First-principles data

## NpFe<sub>2</sub>Si<sub>2</sub> (100) surface (I4/mmm), film thickness 3.9 Å
LDA results
density of states within about 0.2 eV of the Fermi level: 1.393 states/eV per atom
spin polarisation near the Fermi level: 69.03 %

## Hf<sub>2</sub>Co<sub>2</sub>Au (100) surface (P4/mbm), film thickness 6.9 Å
LDA results
remark: doubtful
density of states within about 0.2 eV of the Fermi level: 0.831 states/eV per atom

## SrNbO<sub>3</sub> (R-3c)
HSE06 results
density of states within about 0.2 eV of the Fermi level: 0.233 states/eV per atom

## ScCoFeGe<sub>2</sub> (I-4m2)
r²SCAN results
density of states within about 0.2 eV of the Fermi level: 0.511 states/eV per atom
shear modulus (Hill average): 71.19 GPa
Young's modulus (Hill average): 184.3 GPa
elastic constant C11: 234.6 GPa
elastic constant C12: 105.6 GPa
elastic constant C13: 104.2 GPa